DFT results

Formula & Space group & Case & Theory & Remark & Result \\
\hline
the gas-phase dissociative ionization e⁻ + AlMeCl2 → AlMeCl⁺ + Cl + 2 e⁻ & - & - & CCSD(T)//ωB97X-D3(BJ) & not checked against measurements & minimum energy thermochemically required for the reaction at 0 K 12.06 eV \\
gaseous Si(NH2)(OMe)3 & - & name: aminotrimethoxysilane & ωB97M-V without VV10//ωB97X-D3(BJ) & not checked against measurements & average static electronic dipole polarizability 12.1 Å³ \\
an isolated pair of neutral Zr and Sn atoms & - & lowest electronic state found, classical scattering by the repulsive part of the potential, by centre-of-mass energy & scalar-relativistic LDA & not checked against measurements & elastic momentum-transfer cross section Q$_m$ at 100 eV 5.28 Å²; elastic momentum-transfer cross section Q$_m$ at 300 eV 3.31 Å²; elastic momentum-transfer cross section Q$_m$ at 1000 eV 1.85 Å²; elastic momentum-transfer cross section Q$_m$ at 3000 eV 0.991 Å² \\
Ir(111) with a quarter monolayer of O adsorbed at fcc hollows in a (2×2) pattern & - & Zn atom (in CH3Zn; bonded to C, and to 3 Ir of the surface) of reacted ZnMe2 (split into CH3Zn (on Ir) and CH3 (on Ir)), adsorbate coverage of 0.98 per nm² & RPBE ΔSCF on r²SCAN+rVV10 geometries & its lab check passed, but had no case like this; its calibration, in a metal, may not carry over; other products may be lower & zinc 2p3/2 electron binding energy below the Fermi level after calibration against a single experimental peak 1020.94 eV \\
gas-phase dissociation Ru(CO)3(py) → Ru(CO)3 + pyridine & - & py: pyridine & ωB97M-V//ωB97X-D3(BJ) & not checked against measurements & D_0 1.53 eV \\
reaction Rh(CH3C(O)CHC(CH2)O)(acac)2* → Rh(acac)2* + CH3C(O)CHC(CH2)O* on Rh(111) precovered with 15.9 Si per nm² & - & 1.57 nm² cell, acac: acetylacetonate & rev-vdW-DF2 & the saddle has no imaginary mode on a rigid slab; the saddle is mainly another motion than the bond's breaking & TS Rh···O distance (bond cleavage) 2.42 Å; net QTAIM charge on the adsorbate in the transition state -5.43 e; ZPE(TS) − ZPE(reactant state) -0.01 eV \\
Gd,F-codoped monoclinic ZrO$_2$ (P21/c) with Gd on 12.5% of cation sites and F on 6.25% of anion sites & - & relaxed lattice parameters and positions (zero stress), one Zr$_{28}$Gd$_4$O$_{60}$F$_4$ SQS, no configurational averaging & HSE06 & - & average clamped static dielectric constant 18.8; lowest principal low-frequency permittivity at constant strain, electronic plus ionic 16.3; ε$_2$^S (static, ε$_1$^S ≤ ε$_2$^S ≤ ε$_3$^S, principal values) 19.6; highest principal static k value at fixed strain 20.4 \\
reaction H2* + F* → HF* + H* on Al-terminated γ-TiAl(110) & - & - & harmonic transition-state theory on rev-vdW-DF2 & this method missed its lab check on barriers; only an estimate, as no saddle converged & log10 of the forward reaction rate per site in s⁻¹ at unit coverages and 200 °C -1.8; log10 of the forward reaction rate per site in s⁻¹ at unit coverages and 300 °C 0.4; log10 of the forward reaction rate per site in s⁻¹ at unit coverages and 400 °C 2.0; log10 of the reverse rate coefficient in s⁻¹ per surface site at 300 °C, for unit coverages of the reacting species 8.4 \\
H_i near the o-HfO$_2$(100)/a-SiO$_2$ interface & - & 0.8 Å into the amorphous SiO2 from interface 2, bonded to 1 O at charge +1, bonded to 2 Hf at charge -1, Fermi level at the VBM of orthorhombic HfO2, against H2 molecules & r2SCAN & one site in one model; not checked against measurements & defect formation energy in charge state +1 -3.17 eV \\
Ag & Fm-3m & free-standing 1.42 nm thick (111) film, 6 atomic layers, 300 K, current along [10-1] & r2SCAN & not checked against measurements & ballistic-limit G/W 16.7 G₀/nm; ballistic conductance normalised to cross-sectional area 0.912 ×10¹⁵ S/m²; ballistic conductance per unit area normalised by its bulk value 1.01; CRTA conductivity divided by the bulk value at identical τ 0.965 \\
Hf on Ga's site with added H near the interface of amorphous Al2O3 on amorphous InGaZnO4 & - & 3.8 Å into the amorphous InGaZnO4 from interface 1 & r2SCAN & one site in one model; shallow levels aren't counted; includes a wider rearrangement of the stack & stable defect charge from VBM to CBM of amorphous InGaZnO$_4$ 2 e \\
polar orthorhombic (Pca21) Hf0.5Zr0.5O2 with N on 1.56% of the anion sites and F on 1.56% of the anion sites & - & mechanically free, single Hf$_{16}$Zr$_{16}$O$_{62}$NF SQS, monodomain, long axis as 1, polarization as 3, sign of P taken from the fluorite reference & HSE06 & not checked against measurements & e33 piezoelectric coefficient -1.22 C/m²; e31 piezoelectric coefficient -1.87 C/m²; e32 piezoelectric coefficient -1.53 C/m²; e15 piezoelectric coefficient -0.31 C/m²; e24 piezoelectric coefficient 0.56 C/m² \\
amorphous InGaO_x (In/Ga = 1/2) & - & Ga atom (bonded to 5 O; 3.69 Å from the defect) at an O vacancy holding one H (charge +1; as H on metal; the missing O was bonded to 1 In and 2 Ga; nearest metals Ga at 1.9 Å, Ga at 2.0 Å, In at 2.3 Å, In at 3.3 Å and Ga at 3.5 Å) & HSE06 on r²SCAN geometries & such values missed their lab check; a learned potential made the glass & ⁷¹Ga NMR quadrupolar coupling parameter C_Q 21.9 MHz \\
slab model of the orthorhombic Pca21 HfO$_2$ (001) surface (free-standing, 12 cation layers) & - & polar axis along c, 1×2 supercell, 1 O²⁻ transferred from the negative to the positive surface per 52 Å² & r²SCAN+rVV10 & not checked against measurements; the k-mesh can miss a band edge & ionisation energy of the positively polarised face 7.58 eV; IE of the P⁻ face 7.54 eV; P+ surface electron affinity 3.77 eV; depth of the conduction band minimum below the vacuum level of the negative polar face 3.72 eV; calculated electronic band gap (counting any surface states) 3.82 eV \\
Si(100)-(2×1) with 0.5 ML OH and 0.5 ML H (one of each on every dimer, OH all on one side of the row) & - & band of the bend of SiH bonded to three Si (4 modes per cell) at the reacting site after the step O-H* + MoO2Cl2 → O-MoO2Cl* + HCl, 1.2 nm² surface cell & rev-vdW-DF2 & the product may have lower forms & ω$_{harm}$ (intensity-weighted mean) 589 1/cm \\
oxygen vacancy near the a-SiO$_2$/a-InGaZnO$_4$ interface & - & z = 4.1 Å into a-SiO$_2$ (z = 0 at interface 1), bonding neighbors: 2 Si, E$_F$ = 0 at the a-InGaZnO$_4$ VBM, O$_2$ molecules as chemical potential reference & HSE06 & one site in one model; not converged with the cell's size; not checked against measurements & defect formation energy in charge state +2 -0.48 eV; defect formation energy in charge state +1 2.85 eV \\